DFT results

With r²SCAN, we obtain for CuMg8Zn6AlTe16 (I-42m) a bulk modulus of 43 GPa.
Calculations on TcMo₃Sc₁₇O₃₅F (#1) with r²SCAN yield a formation energy of -3.39 eV per atom.